First-principles data

r2SCAN gives LiFeVSe3 (P21/m) a nearest neighbours (Fe–Se) of 2.35 Å, a nearest neighbours (V–Se) of 2.55 Å and a nearest neighbours (Li–Se) of 2.68 Å.

r2SCAN gives cubic Na10CaSi12 (I-43m, No. 217) a nearest neighbours (Si–Si) of 2.44 Å, a nearest neighbours (Ca–Si) of 2.91 Å and a nearest neighbours (Na–Si) of 3.07 Å.

r2SCAN+rVV10 gives orthorhombic C4H8N2O5 (Pnma, No. 62) a nearest neighbours (H–O) of 0.97 Å, a nearest neighbours (H–N) of 1.04 Å, a nearest neighbours (C–H) of 1.09 Å and a nearest neighbours (C–O) of 1.22 Å.

r2SCAN+U gives rhombohedral Rb2CrU3O12 (R-3m, No. 166) a nearest neighbours (Cr–O) of 1.90 Å, a nearest neighbours (U–O) of 1.98 Å and a nearest neighbours (Rb–O) of 3.30 Å.

r2SCAN predicts that monoclinic Na2SrCeO4 (P2/m, No. 10) has a nearest neighbours (Ce–O) of 2.18 Å, a nearest neighbours (Na–O) of 2.48 Å and a nearest neighbours (Sr–O) of 2.48 Å.

r2SCAN predicts that PtCd2Ga (P63/mmc) has a nearest neighbours (Pt–Ga) of 2.53 Å and a nearest neighbours (Cd–Cd) of 2.88 Å.

r2SCAN gives orthorhombic Ca2NbO3N (Cmc2_1, No. 36) a nearest neighbours (Nb–N) of 1.85 Å, a nearest neighbours (Nb–O) of 1.99 Å and a nearest neighbours (Ca–O) of 2.25 Å.

r2SCAN gives BaSrAg2Te2F2 (P4mm) a nearest neighbours (Sr–F) of 2.54 Å, a nearest neighbours (Ba–F) of 2.67 Å and a nearest neighbours (Ag–Te) of 2.89 Å.

r2SCAN predicts that orthorhombic Ti3Ni2Al (Pmc2_1, No. 26) has a nearest neighbours (Ti–Ni) of 2.34 Å and a nearest neighbours (Ni–Al) of 2.50 Å.

r2SCAN gives TaNi2Ir (Cmcm) a nearest neighbours (Ni–Ir) of 2.56 Å and a nearest neighbours (Ta–Ni) of 2.61 Å.

r2SCAN predicts that orthorhombic Y2GeSi (Pmc2_1, No. 26) has a nearest neighbours (Ge–Si) of 2.56 Å and a nearest neighbours (Y–Si) of 2.96 Å.

r2SCAN gives hexagonal Sr2Mg12Ag7 (P-6, No. 174) a nearest neighbours (Mg–Ag) of 2.69 Å and a nearest neighbours (Sr–Ag) of 3.45 Å.

r2SCAN gives monoclinic Cu2Au4Zn3 (C2/m, No. 12) a nearest neighbours (Au–Zn) of 2.63 Å and a nearest neighbours (Cu–Au) of 2.68 Å.

r2SCAN gives monoclinic Ti6VMn2 (C2/m, No. 12) a nearest neighbours (V–Mn) of 2.54 Å and a nearest neighbours (Ti–Mn) of 2.70 Å.

r2SCAN+U predicts that quadruple perovskite YCu3Co4O12 has a nearest neighbours (Cu–O) of 1.85 Å, a nearest neighbours (Co–O) of 1.90 Å and a nearest neighbours (Y–O) of 2.49 Å.

r2SCAN gives trigonal Li2SnF6 (P-31m, No. 162) a nearest neighbours (Sn–F) of 1.98 Å and a nearest neighbours (Li–F) of 2.00 Å.

r2SCAN+rVV10 predicts that Cs3Sb2I9 (P-3m1) has a nearest neighbours (Sb–I) of 2.89 Å and a nearest neighbours (Cs–I) of 4.19 Å.

r2SCAN+U predicts that Li2AgPuCl8 (P-1) has a nearest neighbours (Li–Cl) of 2.45 Å, a nearest neighbours (Ag–Cl) of 2.48 Å and a nearest neighbours (Pu–Cl) of 2.59 Å.

r2SCAN predicts that monoclinic Na2CdOsO6 (P2_1/c, No. 14) has a nearest neighbours (Os–O) of 1.84 Å, a nearest neighbours (Cd–O) of 2.25 Å and a nearest neighbours (Na–O) of 2.32 Å.

r2SCAN+U+rVV10 gives orthorhombic K6FeCl8 (Immm, No. 71) a nearest neighbours (Fe–Cl) of 2.53 Å and a nearest neighbours (K–Cl) of 3.07 Å.

r2SCAN predicts that trigonal PdIrVO6 (P-31c, No. 163) has a nearest neighbours (V–O) of 1.88 Å, a nearest neighbours (Ir–O) of 1.98 Å and a nearest neighbours (Pd–O) of 2.03 Å.

r2SCAN+rVV10 predicts that monoclinic Ta2VSe2S4 (Cm, No. 8) has a nearest neighbours (V–S) of 2.42 Å, a nearest neighbours (Ta–S) of 2.45 Å and a nearest neighbours (V–Se) of 2.55 Å.

r2SCAN+U gives monoclinic Li4CuCo5O12 (C2/m, No. 12) a nearest neighbours (Co–O) of 1.85 Å, a nearest neighbours (Cu–O) of 1.88 Å and a nearest neighbours (Li–O) of 2.10 Å.

r2SCAN+rVV10 gives orthorhombic Bi2OS2 (Ibam, No. 72) a nearest neighbours (Bi–O) of 2.34 Å and a nearest neighbours (Bi–S) of 2.66 Å.

r2SCAN gives tetragonal V4Ru4Pt5 (I4/m, No. 87) a nearest neighbours (V–Pt) of 2.62 Å and a nearest neighbours (V–Ru) of 2.64 Å.

r2SCAN gives orthorhombic Ca3Ni2Si3 (Cmcm, No. 63) a nearest neighbours (Ni–Si) of 2.30 Å and a nearest neighbours (Ca–Si) of 2.93 Å.

r2SCAN predicts that rhombohedral Ag3CmS3 (R-3, No. 148) has a nearest neighbours (Ag–S) of 2.61 Å and a nearest neighbours (Cm–S) of 2.81 Å.

r2SCAN+rVV10 gives trigonal NaLi2CeBi2 (P-3m1, No. 164) a nearest neighbours (Li–Bi) of 2.86 Å, a nearest neighbours (Na–Li) of 3.01 Å and a nearest neighbours (Ce–Bi) of 3.34 Å.

r2SCAN predicts that monoclinic Sc2PdPtSb2 (Pm, No. 6) has a nearest neighbours (Pd–Sb) of 2.73 Å, a nearest neighbours (Pt–Sb) of 2.74 Å, a nearest neighbours (Sc–Pd) of 2.74 Å and a nearest neighbours (Sc–Pt) of 2.74 Å.

r2SCAN gives orthorhombic LaMg7Ag5 (Imm2, No. 44) a nearest neighbours (Ag–Ag) of 2.78 Å, a nearest neighbours (Mg–Ag) of 2.81 Å, a nearest neighbours (Mg–Mg) of 3.00 Å and a nearest neighbours (La–Mg) of 3.30 Å.

r2SCAN gives hexagonal TiZn15 (P-6m2, No. 187) a nearest neighbours (Zn–Zn) of 2.65 Å and a nearest neighbours (Ti–Zn) of 2.69 Å.

r2SCAN predicts that trigonal K3Ti2TaO8 (P-3m1, No. 164) has a nearest neighbours (Ti–O) of 1.69 Å, a nearest neighbours (Ta–O) of 1.99 Å and a nearest neighbours (K–O) of 2.52 Å.